| Compound | Symmetry | Theory | Volume [Å³ per atom] |
|---|---|---|---|
| In3Al2P3As2 | R3m, #160 | GGA-PBE | 25.3 |
| CuAu-I Ga0.5Al0.5As | - | PET-MAD-S 1.6 (machine-learned potential) | 22.9 |